Computed values

IrCu4 in Immm | SevenNet-l3i5 (machine-learned potential) | lowest optical phonon at the zone centre (negative if imaginary) 50.41 cm⁻¹
GaAuLaCa in F-43m, no. 216 | DFT-PBEsol | lowest optical phonon at the zone centre (negative if imaginary) 62.91 cm⁻¹
Ga<sub>2</sub>InB<sub>3</sub>As<sub>6</sub> in P3m1, no. 156 | DFT-PBEsol | lowest optical phonon at the zone centre (negative if imaginary) 26.28 cm⁻¹
PbSiAs<sub>2</sub> in I-42d, no. 122 | PET-MAD-S 1.6 (machine-learned potential) | lowest optical phonon at the zone centre (negative if imaginary) 31.38 cm⁻¹
ordered Mg<sub>0.4</sub>Zn<sub>0.6</sub>Se<sub>0.6</sub>Te<sub>0.4</sub> in R3m, no. 160 | SevenNet-0 (machine-learned potential) | lowest optical phonon at the zone centre (negative if imaginary) 30.50 cm⁻¹
SrO3 in P-421m | DFT-PBEsol | lowest optical phonon at the zone centre (negative if imaginary) 84.99 cm⁻¹
AlAuW<sub>2</sub> in I4/mmm, no. 139 | MACE-MPA-0 (machine-learned potential) | lowest optical phonon at the zone centre (negative if imaginary) 72.86 cm⁻¹
Al5BN5P in Cm | PET-MAD-S 1.6 (machine-learned potential) | lowest optical phonon at the zone centre (negative if imaginary) -321.7 cm⁻¹
VNbRb<sub>2</sub>S<sub>4</sub> in P-6m2, no. 187 | DFT-r2SCAN | lowest optical phonon at the zone centre (negative if imaginary) 55.26 cm⁻¹
ordered Mg<sub>0.5</sub>Zn<sub>0.5</sub>Se<sub>0.75</sub>Te<sub>0.25</sub> in P3m1, no. 156 | DFT-r2SCAN | lowest optical phonon at the zone centre (negative if imaginary) 36.46 cm⁻¹
ordered Ta<sub>0.5</sub>Nb<sub>0.5</sub>W<sub>3</sub> in P4/mmm, no. 123 | PET-MAD-S 1.6 (machine-learned potential) | lowest optical phonon at the zone centre (negative if imaginary) 118.4 cm⁻¹
PtV<sub>8</sub> in I4/mmm, no. 139 | SevenNet-l3i5 (machine-learned potential) | lowest optical phonon at the zone centre (negative if imaginary) 78.79 cm⁻¹
PbGe<sub>2</sub>Si<sub>5</sub> in Pmm2, no. 25 | DFT-PBEsol | lowest optical phonon at the zone centre (negative if imaginary) 46.18 cm⁻¹
BaAu2BiSb in P21/m | PET-OMat-S (machine-learned potential) | lowest optical phonon at the zone centre (negative if imaginary) 25.12 cm⁻¹
GaCu<sub>3</sub>Ca<sub>2</sub> in R-3m, no. 166 | SevenNet-l3i5 (machine-learned potential) | lowest optical phonon at the zone centre (negative if imaginary) 85.65 cm⁻¹
Hg<sub>2</sub>Sr<sub>3</sub>P<sub>4</sub> in C2/m, no. 12 | PET-MAD-S 1.6 (machine-learned potential) | lowest optical phonon at the zone centre (negative if imaginary) 48.59 cm⁻¹
Al<sub>2</sub>V<sub>2</sub>FeMn<sub>3</sub> in Fmmm, no. 69 | MACE-MPA-0 (machine-learned potential) | lowest optical phonon at the zone centre (negative if imaginary) 157.1 cm⁻¹
Fe4AuGeC2 in P-6m2 | SevenNet-0 (machine-learned potential) | lowest optical phonon at the zone centre (negative if imaginary) 49.22 cm⁻¹
Pd<sub>2</sub>SnTe<sub>3</sub>Se<sub>3</sub> in P3m1, no. 156 | MACE-MPA-0 (machine-learned potential) | lowest optical phonon at the zone centre (negative if imaginary) 19.35 cm⁻¹
Mg2BeCd3Se6 in P3m1 | PET-OMat-S (machine-learned potential) | lowest optical phonon at the zone centre (negative if imaginary) 24.59 cm⁻¹
ordered HfFeIrIn<sub>0.5</sub>Ga<sub>0.5</sub> in P-4m2, no. 115 | PET-OMat-S (machine-learned potential) | lowest optical phonon at the zone centre (negative if imaginary) 64.81 cm⁻¹
In2Al3PAs4 in Imm2, +3% biaxial strain in the (001) plane, other dimensions held | DFT-PBEsol | lowest optical phonon at the zone centre (negative if imaginary) 50.67 cm⁻¹
CuPdPtSc in Pmmm, no. 47 | DFT-PBEsol | lowest optical phonon at the zone centre (negative if imaginary) 128.1 cm⁻¹
BeSnPb<sub>2</sub>Te<sub>4</sub> in C2/m, no. 12 | SevenNet-l3i5 (machine-learned potential) | lowest optical phonon at the zone centre (negative if imaginary) -216.6 cm⁻¹